Within DFT (r2SCAN), KFeNbSe3 (P2_1/m) is found to have a computed VBM–CBM gap of 0.27 eV.

FeTaNbO6 (P42nm) was studied in hybrid DFT (HSE06), where its computed VBM–CBM gap equals 2.14 eV.

Within hybrid DFT (HSE06), Cs4SrCl6 (R-3c) is found to have a computed VBM–CBM gap of 6.39 eV.

Within DFT (r2SCAN), ThPa4O10 (R-3m) is found to have a computed VBM–CBM gap of 0.00 eV.

CsNa5Se3 (Cmcm) was studied in r2SCAN+rVV10, where its computed VBM–CBM gap equals 2.55 eV.

Within hybrid DFT (HSE06), AgBiSbS4 (Imma) is found to have a computed VBM–CBM gap of 0.00 eV.

Within DFT (r2SCAN), MnPdSi (Pnma) is found to have a computed VBM–CBM gap of 0.00 eV.

Within r2SCAN+rVV10, C12H9Br2NO2S (P-1) is found to have a computed VBM–CBM gap of 3.45 eV.

CuSc2SeS3 (R-3m) was studied in hybrid DFT (HSE06), where its computed VBM–CBM gap equals 0.00 eV.

MnF4 (I4_1md) was studied in hybrid DFT (HSE06), where its computed VBM–CBM gap equals 3.93 eV.

Na3Mn2US6 (C2/m) was studied in hybrid DFT (HSE06), where its computed VBM–CBM gap equals 2.20 eV.

Within r2SCAN+rVV10, C18H10Cl2CuN4 (P-1) is found to have a computed VBM–CBM gap of 1.56 eV.

Rb3AgGe4 (Pmmn) was studied in hybrid DFT (HSE06), where its computed VBM–CBM gap equals 1.37 eV.

Within hybrid DFT (HSE06), Cs6UO6 (R-3) is found to have a computed VBM–CBM gap of 3.65 eV.

ScCo2Ga3 (Cmcm) was studied in DFT (r2SCAN), where its computed VBM–CBM gap equals 0.00 eV.

N2S3Cl2 (P2_1) was studied in hybrid DFT (HSE06), where its computed VBM–CBM gap equals 2.31 eV.